Simulation summary

crystal	space group	case	functional	remark	result
PdAu2Mg6	#164	-	DFT (LDA)	-	DOS near E_F (about ±0.2 eV) 0.304 states/eV per atom
AlIn2P2As	#8	external pressure of 0.5 GPa	DFT (r2SCAN)	-	lowest zone-centre optic mode frequency (negative when imaginary) 46.27 cm-1
Al2In3NAs4	#160	-	PET-MAD-S 1.6 (machine-learned potential)	-	polycrystalline shear modulus in the Voigt-Reuss-Hill approximation 32.49 GPa; VRH Young's modulus 84.22 GPa; stiffness matrix element C11 115.6 GPa; stiffness matrix element C12 45.15 GPa; stiffness matrix element C13 40.05 GPa; stiffness matrix element C33 139.7 GPa
In3Hg2Au3Te8	#81	-	r2SCAN+rVV10+SOC	doubtful: it includes the strain energy of another functional's geometry	formation energy per atom -0.21 eV atom⁻¹
In3AlBa2Se4Te4	#6	-	PBEsol+D3	doubtful: it includes the strain energy of another functional's geometry	BaAl2Se2Te2–BaIn2Se2Te2 mixing energy (Cccm endmembers as reference) 4.017 meV atom⁻¹
Cd2SiO4	#12	-	DFT (PBEsol)	-	lowest zone-centre optic mode frequency (negative when imaginary) 72.64 cm-1
Ni2PtMn	#123	-	SevenNet-0 (machine-learned potential)	-	compression modulus 128 GPa
Zn2HgMg2Te5	#160	external pressure of 1 GPa	hybrid DFT (HSE06)	-	calculated band gap 1.51 eV
La2AsTe	#123	-	DFT (PBEsol)	-	lowest zone-centre optic mode frequency (negative when imaginary) 62.67 cm-1
CuNiGe	#38	-	DFT (PBEsol)	-	formation energy per atom -0.07 eV atom⁻¹
CdSrBaTeO6	#8	using the BaSrZnTeO6 cell parameters	hybrid DFT (HSE06)	-	calculated band gap 3.89 eV
Pb3Sn3S2Se4	#5	+1% (010) biaxial strain	DFT (PBEsol)	-	calculated band gap 0.00 eV